Calculations on Zn/Ti co-substituted AlN in the layered hexagonal phase, kept flat, with cation-site fractions of 8.33% and 8.33%, respectively (σ = 0, single SQS configuration, Al40Zn4Ti4N48) with r2SCAN+rVV10 yield a mean atomic charge of Al from Bader analysis of 2.52 e, a mean atomic charge of Zn from Bader analysis of 1.16 e, a mean atomic charge of Ti from Bader analysis of 2.07 e and a mean atomic charge of N from Bader analysis of -2.37 e.
Calculations on wurtzite AlN doped with 8.33% Sc on the cation sites ((0001) epitaxial film, +1% biaxial strain, alloy modeled by one Al44Sc4N48 SQS) with r2SCAN+rVV10 yield a mean atomic charge of Al from Bader analysis of 2.50 e, a mean atomic charge of Sc from Bader analysis of 1.89 e and a mean atomic charge of N from Bader analysis of -2.45 e.